DFT results

With scalar-relativistic CCSD(T), we obtain for the Ga–Sn pair (neutral atoms, isolated) (lowest-energy electronic solution found, head-on encounter, energy as ECM) (remark: not checked against measurements) a distance of closest approach (at 1 eV) of 1.973 Å, a distance of closest approach (at 3 eV) of 1.845 Å, a distance of closest approach (at 10 eV) of 1.626 Å, a distance of closest approach (at 30 eV) of 1.382 Å, a distance of closest approach (at 100 eV) of 1.115 Å and a distance of closest approach (at 300 eV) of 0.886 Å.

Calculations on the C–Te pair (neutral atoms, isolated) (lowest-energy electronic solution found, head-on encounter, energy as ECM) with scalar-relativistic MP2 (remark: not checked against measurements) yield a distance of closest approach (at 1 eV) of 1.451 Å, a distance of closest approach (at 3 eV) of 1.407 Å, a distance of closest approach (at 10 eV) of 1.301 Å, a distance of closest approach (at 30 eV) of 1.135 Å, a distance of closest approach (at 100 eV) of 0.883 Å and a distance of closest approach (at 300 eV) of 0.649 Å.

With scalar-relativistic CCSD(T), we obtain for a pair of neutral Si atoms in vacuum (lowest-energy electronic solution found, head-on encounter, energy as ECM) (remark: not checked against measurements) a distance of closest approach (at 1000 eV) of 0.3921 Å and a distance of closest approach (at 3000 eV) of 0.2386 Å.

With scalar-relativistic MP2, we obtain for the Kr–Os pair (neutral atoms, isolated) (lowest-energy electronic solution found, head-on encounter, energy as ECM) (remark: not checked against measurements; lacks spin-orbit coupling, which matters here) a distance of closest approach (at 1 eV) of 2.372 Å, a distance of closest approach (at 10 eV) of 1.722 Å, a distance of closest approach (at 30 eV) of 1.460 Å and a distance of closest approach (at 100 eV) of 1.180 Å.

With scalar-relativistic LDA, we obtain for the Mg–Bi pair (neutral atoms, isolated) (lowest-energy electronic solution found, head-on encounter, energy as ECM) (remark: not checked against measurements) a distance of closest approach (at 300 eV) of 0.815 Å, a distance of closest approach (at 1000 eV) of 0.569 Å and a distance of closest approach (at 3000 eV) of 0.3935 Å.

With scalar-relativistic CCSD(T), we obtain for the Cl–Cs pair (neutral atoms, isolated) (lowest-energy electronic solution found, head-on encounter, energy as ECM) (remark: not checked against measurements) a distance of closest approach (at 1 eV) of 2.050 Å, a distance of closest approach (at 3 eV) of 1.960 Å, a distance of closest approach (at 10 eV) of 1.757 Å, a distance of closest approach (at 30 eV) of 1.479 Å, a distance of closest approach (at 100 eV) of 1.162 Å and a distance of closest approach (at 300 eV) of 0.863 Å.

Calculations on the H–Pt pair (neutral atoms, isolated) (lowest-energy electronic solution found, head-on encounter, energy as ECM) with scalar-relativistic r²SCAN (remark: not checked against measurements) yield a distance of closest approach (at 300 eV) of 0.3744 Å, a distance of closest approach (at 1000 eV) of 0.2251 Å and a distance of closest approach (at 3000 eV) of 0.1313 Å.

Calculations on the Cu–Tc pair (neutral atoms, isolated) (lowest-energy electronic solution found, head-on encounter, energy as ECM) with scalar-relativistic MP2 (remark: not checked against measurements) yield a distance of closest approach (at 1 eV) of 1.855 Å, a distance of closest approach (at 3 eV) of 1.735 Å, a distance of closest approach (at 1000 eV) of 0.606 Å and a distance of closest approach (at 3000 eV) of 0.4312 Å.